First-principles data

amorphous InGaZnO₄ surface with an OH density of 6.9 nm⁻², reaction O-AlCl2* + H2O → O-AlCl(OH)* + HCl (co-reactant's ligand exchange; following O-H* + AlCl3 → O-AlCl2* + HCl; the grafted Al is bonded to one O and one OH of the surface), surface supercell of 1.16 nm² / transition-state theory on ωB97M-V//r²SCAN+rVV10 (remark: r2SCAN+rVV10 missed its lab check on barriers; a higher saddle may lie on the way; one patch of a glass that a learned potential made; the barrier may be largely the molecule's release from another site; the products lie above the transition state) / log10[k(400 °C)/s⁻¹], starting from the adsorbed state 5.7
clean Si(001)-(2×1), reaction Si2H6(g) → Si2H5* + H* (dissociative adsorption) at the two atoms of one dimer (bare Si and bare Si), surface supercell of 2.36 nm² / transition-state theory on r²SCAN+rVV10 (remark: this method missed its lab check on barriers) / log10[k(800 °C)/s⁻¹], starting from the adsorbed state 10.9 / log10[k(1000 °C)/s⁻¹], starting from the adsorbed state 11.0
α-cristobalite SiO₂(101) at a surface fluorine density of 4.9 nm⁻², ligand transfer F* + Si(CH3)4 → CH3* + SiF(CH3)3, which hands CH3 to a top Si atom (originally bonded to 3 O and 1 F), cell area 1.63 nm² / transition-state theory on rev-vdW-DF2//r²SCAN+rVV10 (remark: r2SCAN+rVV10 missed its lab check on barriers) / log10 of the kinetic constant in s⁻¹ for the adsorbed molecule passing over the barrier at 150 °C -17.0 / log10 of the kinetic constant in s⁻¹ for the adsorbed molecule passing over the barrier at 250 °C -11.5 / log10 of the kinetic constant in s⁻¹ for the adsorbed molecule passing over the barrier at 350 °C -7.8
W(110) clean surface, reaction MoCl4* → MoCl3* + Cl* (further dissociation; following MoCl5 → MoCl4* + Cl*; the grafted Mo is bonded to four W of the surface), surface supercell of 1.13 nm² / transition-state theory on r²SCAN+rVV10 (remark: not checked against measurements) / log10 of k in 1/s for the activated step at a temperature of 100 °C 11.3 / log10 of k in 1/s for the activated step at a temperature of 200 °C 11.6 / log10 of k in 1/s for the activated step at a temperature of 300 °C 11.7 / log10 of k in 1/s for the activated step at a temperature of 400 °C 11.9
Si₀.₅Ge₀.₅(100)-(2×1) with its dimer atoms each bearing one H, etch step (*Ge)(*GeH)(*Si)SiH + HF(g) + HF(g) → (*Ge)(*GeH)(*Si)SiF + HF(g) + H2(g) (HF replacing H, with a second HF as the proton's relay), initial bond lengths at one Si site: Si–H 1.49 Å, Si–Si 2.36 Å, Si–Ge 2.40 and 2.45 Å, cell area 1.22 nm² / transition-state theory on HSE06-D3(BJ)//r²SCAN+rVV10 (remark: r2SCAN+rVV10 missed its lab check on barriers; one random arrangement of the alloy) / log10 of the kinetic constant in s⁻¹ for the adsorbed molecule passing over the barrier at 25 °C -8.3 / log10 of the kinetic constant in s⁻¹ for the adsorbed molecule passing over the barrier at 250 °C 0.1 / log10 of the kinetic constant in s⁻¹ for the adsorbed molecule passing over the barrier at 600 °C 4.6
fluorinated α-Al₂O₃ (0001) surface with an F coverage of 10.2 nm⁻², ligand transfer F* + Hacac → acac* + HF, which hands acac to a top Al atom (originally bonded to 2 O and 2 F), cell area 1.37 nm² / transition-state theory on HSE06-D3(BJ)//r²SCAN+rVV10 (remark: r2SCAN+rVV10 missed its lab check on barriers; the starting site has a lower form) / log10 of the kinetic constant in s⁻¹ for the adsorbed molecule passing over the barrier at 150 °C 4.4 / log10 of the kinetic constant in s⁻¹ for the adsorbed molecule passing over the barrier at 250 °C 5.9 / log10 of the kinetic constant in s⁻¹ for the adsorbed molecule passing over the barrier at 350 °C 7.0
H-terminated Si₀.₇₅Ge₀.₂₅(001)-(2×1) apart from the reaction site, pseudomorphically strained to Si (−1.0%), reaction Cl* + H* → HCl(g) (recombinative desorption) at the two atoms of one dimer (Ge-Cl and Ge-H), surface supercell of 2.36 nm² / transition-state theory on ωB97M-V//r²SCAN+rVV10 with a CCSD(T) cluster correction (remark: r2SCAN+rVV10 missed its lab check on barriers; one random arrangement of the alloy; the products lie above the transition state) / log10 of k in 1/s for the activated step at a temperature of 400 °C -1.5 / log10 of k in 1/s for the activated step at a temperature of 600 °C 1.9 / log10 of k in 1/s for the activated step at a temperature of 800 °C 4.0 / log10 of k in 1/s for the activated step at a temperature of 1000 °C 5.5
hydroxylated monoclinic HfO2(001), with 7.6 bridging OH per nm², reaction O-H* + ZnEt2 → O-ZnEt* + C2H6 (first ligand exchange), 1.06 nm² cell / transition-state theory on rev-vdW-DF2//r²SCAN+rVV10 (remark: r2SCAN+rVV10 missed its lab check on barriers) / log10[k(300 °C)/s⁻¹], starting from the adsorbed state 8.7 / log10[k(400 °C)/s⁻¹], starting from the adsorbed state 9.3
bixbyite In₂O₃(111) ALD starting surface with 3.4 bridging hydroxyls (OH) per nm², reaction O-H* + Si2Cl6 → O-Si(SiCl3)Cl2* + HCl (first ligand exchange; SiCl3 = trichlorosilyl), surface supercell of 1.78 nm² / transition-state theory on r²SCAN+rVV10 (remark: this method missed its lab check on barriers; other bonds change too) / log10[k(100 °C)/s⁻¹], starting from the adsorbed state 6.5 / log10[k(200 °C)/s⁻¹], starting from the adsorbed state 7.6 / log10[k(300 °C)/s⁻¹], starting from the adsorbed state 8.4 / log10[k(400 °C)/s⁻¹], starting from the adsorbed state 8.9
hydroxylated monoclinic ZrO2(-111), with 4.5 bridging OH per nm², reaction O-Zr(NMe2)3* + O3 → O-Zr(NMe2)2(NMeCH2-OOOH)* (oxidant's insertion; following O-H* + Zr(NMe2)4 → O-Zr(NMe2)3* + HNMe2; the grafted Zr is bonded to two O of the surface), 1.33 nm² cell / transition-state theory on ωB97M-V//r²SCAN+rVV10 (remark: not checked against measurements; a higher saddle may lie on the way; a lower path may exist; an electron probably moves on adsorption; one determinant describes ozone poorly; the surface has already gained unpaired spins) / log10[k(100 °C)/s⁻¹], starting from the adsorbed state -4.6 / log10[k(200 °C)/s⁻¹], starting from the adsorbed state -0.7 / log10[k(300 °C)/s⁻¹], starting from the adsorbed state 1.8 / log10[k(400 °C)/s⁻¹], starting from the adsorbed state 3.6
otherwise clean AlN(11-20), reaction NH2* → NH* + H* (decomposition of an adsorbed fragment; the group's H moves to a surface N atom that is three or more bonds from its site, and its N atom bonds to a surface Al atom that is two bonds from its site) at two bonded surface atoms (Al-NH2 and N-H), simulation cell of area 1.07 nm² / transition-state theory on HSE06-D3(BJ)//r²SCAN+rVV10 (remark: r2SCAN+rVV10 missed its lab check on barriers) / decimal log of the per-second rate constant for surmounting the reaction barrier at 1100 °C 6.3 / decimal log of the per-second rate constant for surmounting the reaction barrier at 1350 °C 7.3 / decimal log of the per-second rate constant for surmounting the reaction barrier at 1600 °C 8.0
H/Ge(110) at a coverage of one H on every top-layer Ge atom, etch step (*Ge)(*GeH)2GeH + H2O(g) + H2O(g) → (*Ge)(*GeH)GeH(OH) + *GeH2 + H2O(g) (H2O breaking the Ge-Ge chain bond, with a second H2O as the proton's relay), in-plane cell area of 1.36 nm² / transition-state theory on rev-vdW-DF2//r²SCAN+rVV10 (remark: r2SCAN+rVV10 missed its lab check on barriers) / log base 10 of the per-second reaction rate constant of the adsorbed species at 25 °C -21.1 / log base 10 of the per-second reaction rate constant of the adsorbed species at 250 °C -8.5 / log base 10 of the per-second reaction rate constant of the adsorbed species at 600 °C -1.9